DFT results

We ran HSE on O on N's site next to Si on Ga's site in wurtzite GaN (space group P63mc) and found that its total magnetisation (charge state +2) is 0 Bohr magnetons and its total magnetisation (charge state 0) is 0 Bohr magnetons.
When the (100) facet of LaAuSe2 (space group Pbcm) (terminated by a half-occupied layer of Au, with Se beneath, from the bulk band edges) is calculated with r2SCAN+rVV10, the CBM depth below vacuum is 4.10 eV.
When Ba on a lattice site in diamond-cubic Ge (space group Fd-3m) (optimal growth conditions for forming the defect) is calculated with r2SCAN with HSE06 band edges (remark: further charges may be stable), the energy of defect formation with the Fermi level at the gap centre is 3.90 eV.
When the (111) surface of AlMo4S8 (space group F-43m) (ending in Al over S, from the bulk band edges) is calculated with HSE, the valence band maximum below the vacuum level is 6.50 eV.